{"formula": "barium titanium tin oxide Ba2TiSnO6", "sg": "Pmm2, orthorhombic", "case": "+1.2% (100) biaxial strain", "xc": "MACE-MPA-0 (machine-learned potential)", "energy relative to the unstrained structure [meV/atom]": 2.775, "average in-plane stress (tensile positive) [GPa]": 2.562}
{"formula": "gold vanadium oxide AuVO2", "sg": "R-3m, rhombohedral", "xc": "GGA-PBE", "total magnetic moment per atom [μB/atom]": 0.27}
{"formula": "BSb (boron antimonide)", "case": "two-dimensional (2D) nanosheet", "xc": "GGA-PBEsol", "calculated Eg (direct) [eV]": 0.316}
{"formula": "ordered W0.25Mo0.75Te2", "sg": "P-6m2, hexagonal", "xc": "rev-vdW-DF2", "V/N [A^3/atom]": 25.4}
{"formula": "MnPtNi6 intermetallic", "sg": "Fm-3m, cubic", "case": "under uniaxial strain of +0.75% in the [001] direction", "xc": "PET-OMat-S (machine-learned potential)", "energy relative to the unstrained structure [meV/atom]": 0.307, "stress along the uniaxial loading direction (positive for tension) [GPa]": 1.132}
{"formula": "Y2Se3 (yttrium sesquiselenide)", "sg": "R-3m, rhombohedral", "case": "with the lattice vectors of La2Se3", "xc": "PBE+D3(BJ)", "calculated band gap [eV]": 1.81}
{"formula": "Hf2ZrO6", "sg": "P-3m1", "case": "at 5 GPa", "xc": "HSE06@PBE", "calculated band gap [eV]": 5.58}
{"formula": "In2GaAlSb4", "sg": "I-4", "xc": "PET-OMat-S (machine-learned potential)", "remark": "without LO-TO splitting", "highest phonon wavenumber at q = 0 (without LO–TO splitting) [cm⁻¹]": 289}
{"formula": "AlB3As4", "sg": "Imm2, orthorhombic", "xc": "PBE+D3(BJ)", "mass density [g/cc]": 3.869, "mean nearest-neighbour (NN) spacing [Å]": 2.007, "lattice parameter along the a axis [Å]": 3.508, "lattice parameter b [Å]": 14.03, "c-axis length [Å]": 6.264, "mean distance between the As site and its first-shell neighbors [Å]": 2.010}
{"formula": "tantalum niobium tungsten selenide TaNbW2Se8", "sg": "Pmm2, orthorhombic", "case": "-2.4% (010) biaxial strain", "xc": "GFN1-xTB (tight binding)", "DOS near EF (about ±0.4 eV) [states/eV per atom]": 0.508, "energy relative to the unstrained structure [meV/atom]": 11.44, "average in-plane stress (tensile positive) [GPa]": -4.100}
{"formula": "ordered In0.5Al1.5O3", "sg": "R-3, rhombohedral", "case": "with the lattice vectors of GaAl3O6", "xc": "SevenNet-l3i5 (machine-learned potential)", "c44 [GPa]": 87.09, "Poisson's ratio (Hill)": 0.282, "longitudinal sound speed in the polycrystalline material [km/s]": 8.806, "shear sound speed (polycrystalline) [km/s]": 4.853, "Debye temperature from elastic constants [K]": 758.3}
{"formula": "zirconium tantalum titanium silicide ZrTa2TiSi4", "sg": "Pmm2, orthorhombic", "xc": "GGA-PBE", "remark": "doubtful: the k-mesh, or the interpolation on it, may be too coarse", "DOS near EF (about ±0.2 eV) [states/eV per atom]": 0.474}